Calculated properties

## Cp adsorbed on Si-terminated C54-TiSi2(111) precovered with 8.8 Si per nm², 1.36 nm² cell
rev-vdW-DF2 results
remark: this method missed its lab check on clean surfaces
formation energy (against CH4(g) and H2(g)): 5.45 eV
change in adsorption energy from the clean surface (positive if weaker): 0.16 eV

## CH2C(O)CHC adsorbed on Mo(110)
r2SCAN+rVV10//rev-vdW-DF2 results
remark: the same calculation in rev-vdW-DF2 missed its lab check
formation energy (against CH4(g), H2O(g) and H2(g)): 2.77 eV

## SiCH2CHCH2 on the Si-terminated PtSi(011) surface (axes b < a < c)
optB88-vdW//rev-vdW-DF2 results
remark: the same calculation in rev-vdW-DF2 missed its lab check
formation energy (against CH4(g), SiH4(g) and H2(g)): 1.69 eV

## CH2C(O)CHO adsorbed on the Cu (111) facet
RPBE//rev-vdW-DF2 results
remark: the same calculation in rev-vdW-DF2 missed its lab check
formation energy (against CH4(g), H2O(g) and H2(g)): 6.02 eV

## interstitial F in amorphous In-Ga-Zn oxide (In:Ga:Zn = 1:3:6), at a site where it rests at charge -1 as a fluoride ion, with F bonded to Zn at 2.11 Å, In at 2.15 Å, Zn at 2.35 Å, Fermi level at the conduction band minimum, against ½F2
HISS results
remark: a learned potential made the glass; not checked against measurements; one site in one model
formation energy (charge -1): -4.14 eV

## interstitial H near the interface of Si3N4 on the polar faces of GaN, 2.5 Å into the amorphous Si3N4 from interface 2, the N face, (000-1), of GaN against Si3N4, bonded to 1 N at charge +1, bonded to 1 Si at charge -1, Fermi level at the VBM of GaN, against H2 molecules
r2SCAN results
remark: one site in one model; not checked against measurements
formation energy (charge +1): -2.89 eV

## RuCp adsorbed on Ru/Si-terminated CsCl-type RuSi(110)
optB88-vdW//rev-vdW-DF2 results
remark: the same calculation in rev-vdW-DF2 missed its lab check
formation energy (against Ru(s), CH4(g) and H2(g)): 5.32 eV

## AlF2 adsorbed on the Al-terminated RuAl(100) surface
optB88-vdW//rev-vdW-DF2 results
remark: the same calculation in rev-vdW-DF2 missed its lab check
formation energy (against Al(s), HF(g) and H2(g)): -4.08 eV

## W vacancy (V_W) in amorphous W39Si23N38, mean over sites
RPBE on r2SCAN geometries results
remark: not checked against measurements; a learned potential made the glass; sites were chosen for an easy hop of the host's atom
formation energy (against bulk W): 0.97 eV

## Mo/N-terminated β-Mo2N(001) with adsorbed CHCHCC
r2SCAN+rVV10//rev-vdW-DF2 results
remark: the same calculation in rev-vdW-DF2 missed its lab check
formation energy (against CH4(g) and H2(g)): 4.68 eV

## Al(CH2CHCH2)(CH3) adsorbed on Al/Ni-terminated NiAl(110)
rev-vdW-DF2 results
remark: this method missed its lab check
formation energy (against Al(s), CH4(g) and H2(g)): 2.59 eV

## N on O's site in amorphous In-Ga-Zn oxide (In:Ga:Zn = 5:1:6), at an O site originally bonded to Zn at 1.97 Å, In at 2.05 Å, In at 2.12 Å, Zn at 2.33 Å, Fermi level at the conduction band minimum, against ½N2 and ½O2
r2SCAN results
remark: a learned potential made the glass; not checked against measurements, and a related check on crystals missed; a single hole may be bound too weakly; one site in one model
formation energy (charge 0): 4.52 eV